Computed values

N_3≡Ge configuration, Ge substituting for the dangling-bond Ga, near the interface of Si3N4 on the polar Al0.25Ga0.75N faces, 0.6 Å deep in Al0.25Ga0.75N, measured from interface 1, its cation face (0001) adjoining Si3N4 / HSE06 (remark: one site in one model; one charge is only metastable; the carrier is trapped on other atoms nearby; this method missed its lab check) / thermodynamic charge transition level ε(0/-1) referenced to the Al0.25Ga0.75N valence band maximum 4.03 eV / thermodynamic charge transition level ε(-1/-2) referenced to the Al0.25Ga0.75N valence band maximum 4.19 eV
S_N substitutional at a three-Ga-backed N dangling-bond site near a SiO2/polar-face Al0.25Ga0.75N interface, 1.1 Å inside Al0.25Ga0.75N from interface 2, SiO2/Al0.25Ga0.75N on the (000-1) N face / HISS (remark: one site in one model; the defect moves or rebonds away from this site; the same calculation in HSE06 missed its lab check) / thermodynamic charge transition level ε(+2/0) referenced to the Al0.25Ga0.75N valence band maximum 1.55 eV
an O vacancy with added H near the interface of Al2O3 on Al0.25Ga0.75N(0001), 0.8 Å into the amorphous Al2O3 from interface 1, the Ga face, (0001), of Al0.25Ga0.75N against Al2O3 / TASK (remark: one site in one model; a metastable level in HSE06; the passivant doesn't stay bonded at the defect; a nearby site is lower; a lower state of another sort isn't counted; the same calculation in HSE06 missed its lab check) / thermodynamic charge transition level ε(+3/+2) referenced to the Al0.25Ga0.75N valence band maximum 1.68 eV